Formula, Space group, System, Theory, Remark, ¹³C isotropic hyperfine parameter a_iso [MHz], ¹³C anisotropic hyperfine parameter b (A∥ = a + 2b) [MHz]
4H-SiC, P6_3mc, "Ti substituting for Si adjacent to S substituting for C (TiSi–SC), 4H polytype, charge +1, spin 1/2, on the quasi-cubic site of C and the quasi-cubic site of Si, about Cs symmetry, nucleus: C with 3 Si at 1.83 to 1.84 Å and 1 Ti at 2.04 Å, 2.04 Å from the atom with the most spin, mean of 2 alike", r²SCAN on HSE06 geometries, not fully relaxed; in a test radical the isotropic part was over 25% off the all-electron value, -5.13, 2.53
diamond (C), -, "substitutional Y atom (YC), charge 0, spin 1/2, about Cs symmetry, nucleus: C with 4 C at 1.49 to 1.59 Å and 1 Y at 2.43 Å, 1.49 Å from the atom with the most spin, mean of 2 alike", r²SCAN on HSE06 geometries, in a test radical the isotropic part was over 25% off the all-electron value, -12.8, 1.26